Calculated properties

Mg8SiGe3 (#221), Ge-site P, 1 of 6 replaced
functional: LDA
remark: doubtful: it includes the strain energy of another functional's geometry
substitution energy: -0.3 eV

Pd2Au5Zn (Pbam), Ga substituting for Au (site 3 of 3), 1 in 20
functional: MACE-MPA-0 (machine-learned potential)
substitution energy: -0.7 eV

SnTaNbO6 (Cm), (010) surface, 7.7 Å film
functional: HSEsol
computed E_g: 3.8 eV

YIrSi3 (I4mm)
functional: rMS-RPBEl
density of states within about 0.4 eV of the Fermi energy: 0.283 states/eV per atom